Simulation summary

Crystal; Case; Theory; Remark; Result
interstitial O near the interface of amorphous HfO2 on amorphous SiO2; 4.0 Å into the amorphous SiO2 from interface 1, bonded to 2 O at charge +2, bonded to 3 Hf at charge -2; HISS; "one site in one model; a metastable level in HSE06; the defect moves or rebonds away from this site; not converged with the cell's size; its depth differs with its charge; the same calculation in HSE06 missed its lab check"; transition level above valence band of amorphous HfO2 (-1/-2) 1.66 eV
O vacancy with added H near the amorphous HfO2/amorphous Al2O3 interface; within non-crystalline HfO2, 0.9 Å from interface no. 1; TASK; "one site in one model; a metastable level in HSE06; the glass itself may hold the carrier; the passivant doesn't stay bonded at the defect; includes a wider rearrangement of the stack; the same calculation in HSE06 missed its lab check"; "transition level above valence band of amorphous HfO2 (+3/+2) 4.88 eV; transition level above valence band of amorphous HfO2 (+2/+1) 0.40 eV"